Computed values

GW (G₀W₀@PBE) predicts that Mg2CaSb2 (space group P-3m1) (pressure: 6 GPa) has a theoretical smallest direct gap of 2.083 eV.
PBEsol predicts that PdSr2 (space group Fm-3m) (remark: doubtful: differences from other cells or methods may come from unequal k-meshes, smearings or other settings) has a mean linear thermal expansion coefficient at 300 K of 18.58 10⁻⁶/K and a mean Grüneisen parameter at 300 K of 1.382.